Simulation summary

Within hybrid DFT (HSE06), In2IrMg4Ni (space group No. 187) is found to have a compression modulus of 81 GPa.

Within PET-MAD-S 1.6 (machine-learned potential), Ga2S3Se2 (space group No. 8) is found to have a compression modulus of 24 GPa.

CoFe4Ga (space group No. 8) was studied in MACE-MPA-0 (machine-learned potential), where its compression modulus equals 185 GPa.

Within PET-OMAD-S (machine-learned potential), Pb4SSe2Sn4Te5 (space group No. 12) is found to have a compression modulus of 48 GPa.

Au5In (space group No. 10) was studied in SevenNet-0 (machine-learned potential), where its compression modulus equals 121 GPa.

Ba2O2Sc2Te3 (space group No. 12) was studied in SevenNet-0 (machine-learned potential), where its compression modulus equals 34 GPa.

Within DFT-PBEsol, CdP2Rb4 (space group No. 166) is found to have a compression modulus of 16 GPa.

InGa3BNP4 (space group Cm) was studied in PET-MAD-S 1.6 (machine-learned potential), where its compression modulus equals 97 GPa.

CdGaHgLiTe4 (space group No. 82) was studied in PET-MAD-S 1.6 (machine-learned potential), where its compression modulus equals 33 GPa.

Within PET-MAD-S 1.6 (machine-learned potential), As4Be2SiSn (space group No. 82) is found to have a compression modulus of 70 GPa.

Within DFT-PBEsol, BPt2 (space group No. 70) is found to have a compression modulus of 259 GPa.

Within SOGGA, Na2LiRh3S6 (space group R-3) is found to have a compression modulus of 76 GPa.

AuIn3Rh2Y3 (space group No. 189) was studied in PET-MAD-S 1.6 (machine-learned potential), where its compression modulus equals 93 GPa.

Within DFT-PBEsol, CoSi2Ti3 (space group No. 58) is found to have a compression modulus of 165 GPa.

Within MACE-MPA-0 (machine-learned potential), IrRhNi2Al4 (space group R-3m) is found to have a compression modulus of 190 GPa.

Within MACE-MPA-0 (machine-learned potential), CaO12Sr3 (space group No. 5) is found to have a compression modulus of 64 GPa.

Ag5Au3Rh (space group No. 44) was studied in PET-OMat-S (machine-learned potential), where its compression modulus equals 113 GPa.

Hf3InTi12 (space group No. 44) was studied in PET-OMat-S (machine-learned potential), where its compression modulus equals 98 GPa.

Li2SiTeSe2 (space group Cmc21) was studied in DFT-PBEsol, where its compression modulus equals 29 GPa.

La2Pd6Al (space group R-3m) was studied in PET-OMat-S (machine-learned potential), where its compression modulus equals 104 GPa.

Au8In (space group No. 139) was studied in DFT (r2SCAN), where its compression modulus equals 143 GPa.

Within MACE-MPA-0 (machine-learned potential), CaPbBi2As2O12 (space group C2) is found to have a compression modulus of 88 GPa.

BGeMn6Si (space group No. 174) was studied in MACE-MPA-0 (machine-learned potential), where its compression modulus equals 136 GPa.

In the lab, WS2 (P63/mmc) shows a bulk modulus of 61 GPa. Within r²SCAN+D3(BJ), rhombohedral tungsten(IV) sulfide is found to have a compression modulus of 63 GPa.